Computed values

TiTa4Nb4(110) slab (I4/mmm, no. 139)
functional: r2SCAN+rVV10
surface energy σ: 2.56 J m-2

TiTc2Sb(210) slab (Fm-3m, no. 225)
functional: PBEsol
surface energy σ: 2.37 J m-2

ZnInPS(01-18) slab (R3m, no. 160)
functional: r²SCAN
surface energy σ: 0.58 J m-2

K3I2Br(10-11) slab (P-3m1, no. 164)
functional: r²SCAN
surface energy σ: 0.19 J m-2

BiGe3Te6(101) slab (P-1, no. 2)
functional: r2SCAN+rVV10
remark: perhaps lowered by a distortion
surface energy σ: 0.31 J m-2

Li2PbGeO4(112) slab (I-42m, no. 121)
functional: r2SCAN+rVV10
surface energy σ: 0.89 J m-2

V6SiSb (Pm-3), (111) surface
functional: r²SCAN
surface energy σ: 2.29 J m-2

Li4Pd3Ga(31-42) slab (R-3m, no. 166)
functional: r²SCAN
surface energy σ: 1.03 J m-2

C4S6(10-4) slab (P2_1/c, no. 14)
functional: r2SCAN+rVV10
surface energy σ: 0.18 J m-2

Cu2MgSiTe3S(010) slab (Cm, no. 8)
functional: r2SCAN+rVV10
surface energy σ: 0.63 J m-2

HgCdAsBr(001) slab (Pmma, no. 51)
functional: r2SCAN+rVV10
surface energy σ: 0.19 J m-2

ZnTiTa2O8 (P2), (11-1) surface
functional: r²SCAN
remark: may be polar
surface energy σ: 1.26 J m-2

Pd4GaGe3 (Cm), (20-1) surface
functional: r²SCAN
surface energy σ: 0.99 J m-2

SmCu3Fe4O12 (Im-3), (100) surface
functional: r²SCAN
surface energy σ: 1.40 J m-2

Hf5Ga3(11-22) slab (P6_3/mcm, no. 193)
functional: r²SCAN
surface energy σ: 1.93 J m-2

hcp Y (P63/mmc), (0001) surface
functional: r²SCAN
surface energy σ: 0.98 J m-2